{"formula": "hexagonal CaSi₄O₉", "sg": "P6̄c2", "xc": "HSE", "calculated minimum direct energy gap [eV]": 6.58}
{"formula": "MoPt2-type WPt₂", "xc": "r²SCAN", "density [g/cm^3]": 20.95, "energy relative to competing phases [meV atom⁻¹]": -75, "cohesion energy [eV/atom]": 6.79, "DOS(E_F) [per eV per atom]": 0.55}
{"formula": "MgIn2S4", "sg": "P4122", "xc": "r2SCAN+rVV10", "enthalpy of formation [eV/atom]": -1.05}
{"formula": "cubic ordered PdIn₀.₅Al₀.₅", "sg": "Fm3̄m", "xc": "r²SCAN", "enthalpy of formation [eV/atom]": -0.67}
{"formula": "(111) tetragonal Nb₅GaSn₂ surface", "sg": "I4/mcm", "xc": "r2SCAN+rVV10", "surface energy σ [J m⁻²]": 2.28}
{"formula": "(010) orthorhombic TiNbB₃ surface", "sg": "Cmcm", "xc": "RPBE", "remark": "on (010), with the saddle 0.24 eV below the gas", "dissociative adsorption barrier of gas-phase NH₃ (RPBE) [eV]": 0.00}
{"formula": "RuMo7S16", "sg": "Amm2", "xc": "r2SCAN+rVV10", "mean atomic volume [Å^3/atom]": 18.1}
{"formula": "(111) cubic HfZn₃ surface", "sg": "Pm3̄m", "case": "slab: large", "xc": "the study of adsorption in BEEF-vdW (on RPBE's structures)", "BEEF-vdW error estimate for E_ads(H) [eV]": 0.06, "BEEF-vdW error estimate for E_ads(N) [eV]": 0.44, "BEEF-vdW error estimate for the adsorption energy of hydrogen relative to that of nitrogen [eV]": 0.41}
{"formula": "cubic Er₂Hf₂O₇", "sg": "Fd3̄m", "xc": "HSE06 with spin-orbit coupling where it matters, over all directions", "remark": "without spin-orbit coupling", "electron effective mass [m_0]": 0.61}
{"formula": "double perovskite Sr₂NdBiO₆", "xc": "r²SCAN", "enthalpy of formation [eV/atom]": -2.59}
{"formula": "orthorhombic MgHf₂Al₅", "sg": "Pbam", "xc": "r²SCAN", "enthalpy of formation [eV/atom]": -0.36}
{"formula": "rhombohedral Ta₂Nb₃Mo₂", "sg": "R3̄m", "xc": "r²SCAN", "mean atomic volume [Å^3/atom]": 17.2}
{"formula": "Ta2Se", "sg": "C2/m", "case": "(001) surface", "xc": "r²SCAN", "remark": "on (001), next to Ta", "DFT-r2SCAN reaction barrier for H₂O dissociation from the adsorbed molecular precursor [eV]": 0.92, "H₂O dissociation barrier starting from the gas-phase molecule at the r2SCAN level [eV]": 0.22, "dissociative chemisorption energy of H₂O with fragments on neighbouring sites at the r²SCAN level [eV]": -1.19, "energy of the H₂O dissociation transition state with the r2SCAN functional [eV]": 0.217}
{"formula": "rhombohedral Ba₃Lu₄O₉", "sg": "R3", "xc": "r2SCAN+rVV10", "G [GPa]": 59, "Young's modulus of elasticity [GPa]": 152}
{"formula": "rhombohedral CdInPS", "sg": "R3m", "case": "point defect B_Cd", "xc": "a hydrogen-like model (on r2SCAN+rVV10's band mass)", "remark": "a hydrogen-like estimate", "donor level below the CBM (HSE06) [eV]": 0.01, "deepest defect transition level measured from the nearer of the VBM and CBM (HSE06) [eV]": 0.01}
{"formula": "(112) orthorhombic Ho₂Co₂Ga surface", "sg": "Immm", "xc": "r²SCAN", "surface energy σ [J m⁻²]": 1.35}